Formula, Symmetry, Case, Theory, Remark, net spin magnetization integrated over the cell [Bohr magnetons], Largest local magnetic moment (spin contribution) [Bohr magnetons]
TiZrBa2O6, Fm-3m, "Fe on the Ti site (FeTi), 1 in 4", DFT-PBEsol, "doubtful: the moment doesn't fit the electron count, so bands are partly filled on this k-mesh", 3.482, 2.912
Bi4CdCaO12, Pm, "neutral Bi vacancy (VBi) (site 1 of 2), 36-atom cell", WC, -, 5, 0.652
HfZrTi2O8, Cm, "neutral Ti vacancy (site 1 of 2), 36-atom cell", DFT (r2SCAN), -, 4, 1.200
ZrNiF6, Fm-3m, "Cr on the Ni site (CrNi), 1 in 4", r2SCAN+rVV10, "doubtful: the moment doesn't fit the electron count, so bands are partly filled on this k-mesh", 9.419, 2.976
ScGeBi3Te7, P3m1, "neutral Te vacancy (site 7 of 7), 36-atom cell", rev-vdW-DF2, doubtful, 0.449, 0.067
ZnHg2Mg2Te5, Cm, "neutral Hg vacancy (VHg) (site 1 of 2), 30-atom cell", PBE0, doubtful, 0.499, 0.085
Li6Cl5Br, P2/m, "neutral Cl vacancy (VCl) (site 2 of 3), 24-atom cell", WC, -, 1, 0.017
In3SrLiP4, P-43m, "Cd on the In site (CdIn), 16.7% Cd", DFT (r2SCAN), -, 0.999, 0.081